According to derived from AMSET without the carriers' screening of phonons (r2SCAN's bands fitted to HSE06's, with spin-orbit coupling), and from the phonons' Boltzmann equation (r2SCAN), tetragonal BaP2Si [I-42d] (temperature: 600, bands: hse06, carriers: holes, doping: 19) has a figure of merit zT at 600 K and optimal hole doping, with κl scaled from its 300 K value of 0.189.
According to derived from AMSET without the carriers' screening of phonons (r2SCAN's bands fitted to HSE06's, with spin-orbit coupling), and from the phonons' Boltzmann equation (r2SCAN+rVV10), trigonal calcium iodide (CaI2) [P-3m1] has a figure of merit zT at 600 K and optimal hole doping, with κl scaled from its 300 K value of 0.13.
At the derived from AMSET without the carriers' screening of phonons (r2SCAN's bands fitted to HSE06's, with spin-orbit coupling), and from the phonons' Boltzmann equation (r2SCAN) level, BeGeAs2 [I-42d] shows a figure of merit zT at 600 K and optimal hole doping, with κl scaled from its 300 K value of 0.114.
According to derived from AMSET without the carriers' screening of phonons (r2SCAN's bands fitted to HSE06's, with spin-orbit coupling), and from the phonons' Boltzmann equation (r2SCAN+rVV10), KAlTe2 [I4/mcm] has a figure of merit zT at 600 K and optimal hole doping, with κl scaled from its 300 K value of 0.44.